Computed values

We ran r2SCAN+rVV10, against HSE06's band edges on P on S's site in Ag3Al5S9 (space group P1) and found that its defect's donor level, below the conduction-band bottom is 2.68 eV, its dopant acceptor level above the valence-band top is 1.22 eV and its defect's deepest level, from the nearer band edge is 1.22 eV.
We ran r2SCAN+rVV10, against HSE06's band edges on an O vacancy (VO) in pyrochlore Tb₂Ge₂O₇ (remark: 4f levels left out) and found that its defect's donor level, below the conduction-band bottom is 1.74 eV, its defect's acceptor level, above the valence-band top is 4.94 eV and its defect's deepest level, from the nearer band edge is 1.74 eV.
We ran r2SCAN, against HSE06's band edges on Ni incorporated on the Cu sublattice (NiCu) in CuMgBeAlS₄ (space group Pc, no. 7) and found that its defect's donor level, below the conduction-band bottom is 2.85 eV, its defect's deepest level, from the nearer band edge is 1.23 eV, its defect's acceptor level, above the valence-band top is 2.80 eV, its defect's classical barrier to capture is 1.98 eV and its peak energy of the acceptor's emission is 2.19 eV.
We ran r2SCAN, against HSE06's band edges on a H interstitial (Hᵢ) in ordered PbZr₀.₇₅Ti₀.₂₅O₃ (space group I4mm, no. 107) and found that its defect's donor level, below the conduction-band bottom is 0.30 eV, its defect's deepest level, from the nearer band edge is 0.30 eV and its formation energy of interstitial H⁺ at the valence-band top, from H2 gas is -1.67 eV.
When a H interstitial (Hᵢ) in AgWS₂I (space group P2/c, no. 13) is calculated with r2SCAN+rVV10, against HSE06's band edges, the defect's donor level, below the conduction-band bottom is 1.08 eV, the defect's acceptor level, above the valence-band top is 0.64 eV, the defect's deepest level, from the nearer band edge is 0.64 eV and the formation energy of interstitial H⁺ at the valence-band top is 1.44 eV.
When a H interstitial (Hᵢ) in monoclinic Ga₂O₃ is calculated with a hydrogen-like model (on r2SCAN's band mass) (remark: a hydrogen-like estimate), the defect's donor level, below the conduction-band bottom is 0.03 eV and the defect's deepest level, from the nearer band edge is 0.03 eV.
We ran r2SCAN, against HSE06's band edges on a Ru interstitial (Ruᵢ) in SrLaAlGeO₆ (space group R3, no. 146) and found that its defect's donor level, below the conduction-band bottom is 2.31 eV and its defect's deepest level, from the nearer band edge is 2.31 eV.
We ran r2SCAN+rVV10, against HSE06's band edges on a H interstitial (Hᵢ) in Sn₃O₂I₂ (space group Pnma, no. 62) and found that its defect's donor level, below the conduction-band bottom is 0.77 eV, its defect's acceptor level, above the valence-band top is 1.25 eV, its defect's deepest level, from the nearer band edge is 0.77 eV and its formation energy of interstitial H⁺ at the valence-band top is 0.27 eV.
We ran r2SCAN, against HSE06's band edges on a H interstitial (Hᵢ) in CuAlTe₂ (space group Pmc2₁, no. 26) and found that its defect's donor level, below the conduction-band bottom is 1.30 eV, its defect's acceptor level, above the valence-band top is 0.40 eV, its defect's deepest level, from the nearer band edge is 0.40 eV and its formation energy of interstitial H⁺ at the valence-band top is 1.46 eV.
When a H interstitial (Hᵢ) in AuTaO₃ (space group C2/m, no. 12) is calculated with r2SCAN, against HSE06's band edges, the defect's donor level, below the conduction-band bottom is 0.98 eV, the defect's acceptor level, above the valence-band top is 1.64 eV, the defect's deepest level, from the nearer band edge is 0.98 eV and the formation energy of interstitial H⁺ at the valence-band top is -0.33 eV.
We ran r2SCAN, against HSE06's band edges on a H interstitial (Hᵢ) in Ga₃BO₆ (space group Pnma, no. 62) and found that its defect's donor level, below the conduction-band bottom is 0.06 eV, its defect's acceptor level, above the valence-band top is 4.86 eV, its defect's deepest level, from the nearer band edge is 0.06 eV and its formation energy of interstitial H⁺ at the valence-band top, from H2 gas is -2.56 eV.
We ran a hydrogen-like model (on r2SCAN's band mass) on interstitial H in orthorhombic CaTiO3 (space group Pnma) (remark: a hydrogen-like estimate) and found that its defect's donor level, below the conduction-band bottom is 0.00 eV and its defect's deepest level, from the nearer band edge is 0.00 eV.
We ran r2SCAN, against HSE06's band edges on a H interstitial (Hᵢ) in Be₁₂GeSi₈B₃C₉N₃ (space group P6₃cm, no. 185) and found that its defect's donor level, below the conduction-band bottom is 1.18 eV, its defect's deepest level, from the nearer band edge is 0.98 eV, its defect's acceptor level, above the valence-band top is 0.98 eV and its formation energy of interstitial H⁺ at the valence-band top is 1.57 eV.
We ran r2SCAN+rVV10, against HSE06's band edges on Sb incorporated on the Te sublattice (SbTe) in ordered BiTeO₃I₀.₂₅Cl₀.₇₅ (space group P1, no. 1) (remark: relaxed again to an a axis 6% shorter than its try's) and found that its defect's donor level, below the conduction-band bottom is 2.50 eV, its dopant acceptor level above the valence-band top is 1.25 eV and its defect's deepest level, from the nearer band edge is 1.25 eV.
We ran r2SCAN, against HSE06's band edges on interstitial H in LiCu3I4 (space group Pnma) and found that its defect's donor level, below the conduction-band bottom is 2.85 eV, its defect's acceptor level, above the valence-band top is 1.16 eV, its defect's deepest level, from the nearer band edge is 1.16 eV and its formation energy of interstitial H⁺ at the valence-band top is 1.38 eV.
We ran r2SCAN+rVV10, against HSE06's band edges on interstitial H in Cs2Pd3Te4 (space group Fmmm) and found that its defect's donor level, below the conduction-band bottom is 0.51 eV, its defect's deepest level, from the nearer band edge is 0.51 eV and its formation energy of interstitial H⁺ at the valence-band top is 1.11 eV.